Compound & Space group & Functional & Result \\
\hline
Sr2MgBi2 & #36 & r²SCAN+rVV10 & c-axis hole effective mass 0.34 mₑ; m*h,b 0.66 mₑ; hole mass along the a-axis 0.95 mₑ \\
BaZnSiO4 & #8 & r²SCAN & m*h,b 1.2 mₑ; hole band mass in a direction inclined at 12° to [100] 3.9 mₑ; effective mass of holes at 12° to the ab-plane normal 15 mₑ \\
SrAgGe2O6 & #15 & r²SCAN & m*h,b 4.8 mₑ; hole band mass in a direction inclined at 10° to [100] 5.2 mₑ; effective mass of holes at 10° to the ab-plane normal 20 mₑ \\
Ag6Mo2O7ClF3 & #156 & r²SCAN & ab-plane hole mass 2.1 mₑ; c-axis hole effective mass 2.5 mₑ \\
K2LiSbO4 & #82 & r²SCAN & ab-plane hole mass 9.2 mₑ; c-axis hole effective mass 19 mₑ \\
RbVF4 & #15 & r²SCAN+U & c-axis hole effective mass 6.4 mₑ; m*h,b 6.8 mₑ \\
CsK4GaO4 & #61 & r²SCAN & m*h,b 8.4 mₑ \\
LaNI & #12 & r²SCAN+rVV10 & hole mass along the a-axis 0.35 mₑ; m*h,b 2.2 mₑ; effective mass of holes along c* 14 mₑ \\
Tl4USe5 & #87 & r²SCAN+rVV10 & ab-plane hole mass 5.0 mₑ; c-axis hole effective mass 0.31 mₑ \\
Ca2ZnAsN & #11 & r²SCAN & m*h,b 0.11 mₑ; c-axis hole effective mass 1.1 mₑ; effective mass of holes normal to the (100) plane 1.6 mₑ \\
BiRhO3 & #62 & r²SCAN & m*h,b 1.5 mₑ; hole mass along the a-axis 1.9 mₑ; c-axis hole effective mass 1.9 mₑ \\
TlInAl2Cl8 & #148 & r²SCAN+rVV10 & ab-plane hole mass 5.9 mₑ; c-axis hole effective mass 2.6 mₑ \\
Gd2W3O12 & C2/c & r²SCAN & hole effective mass at 6° from [101] 4.7 mₑ; m*h,b 5.1 mₑ; hole effective mass at 18° from [10−1] 14 mₑ \\
Li3Dy2TmSe6 & #12 & r²SCAN & effective mass of holes along c* 0.36 mₑ; hole mass along the a-axis 1.8 mₑ; m*h,b 1.8 mₑ \\
CaLaCrTiO6 & #7 & r²SCAN+U & m*h,b 2.7 mₑ; hole mass along the a-axis 2.9 mₑ \\
K3Bi2(PO4)3 & C2/c & r²SCAN & effective mass of holes at 3° to the ab-plane normal 3.6 mₑ; hole band mass in a direction inclined at 3° to [100] 4.9 mₑ \\
NaLi2CeBi2 & #164 & r²SCAN+rVV10 & ab-plane hole mass 1.6 mₑ; c-axis hole effective mass 0.22 mₑ \\
KHfS3 & #15 & r²SCAN+rVV10 & effective hole mass mh parallel to [10−1] 4.3 mₑ; effective mass of holes at 28° to the ab-plane normal 14 mₑ \\
GaSiTe3 & #12 & r²SCAN+rVV10 & m*h,b 0.25 mₑ; effective mass of holes normal to the (100) plane 6.8 mₑ; c-axis hole effective mass 15 mₑ \\
RbTbTe2 & #166 & r²SCAN+rVV10 & ab-plane hole mass 0.37 mₑ; c-axis hole effective mass 2.5 mₑ \\
C12H22Br2 & #15 & r²SCAN+rVV10 & hole effective mass at 4° from [101] 0.57 mₑ; hole effective mass at 24° from [10−1] 2.6 mₑ; m*h,b 7.4 mₑ \\
C13H14N4O3S & #2 & r²SCAN+rVV10 & hole effective mass at 19° from [110] 14 mₑ; hole effective mass at 14° from [101] 17 mₑ \\
CuAs2F8 & #12 & r²SCAN+rVV10 & hole effective mass at 22° from [101] 4.0 mₑ; m*h,b 12 mₑ \\
Rb3CePu2O9 & Cm & r²SCAN & m*h,b 2.2 mₑ; hole effective mass at 26° from [101] 18 mₑ \\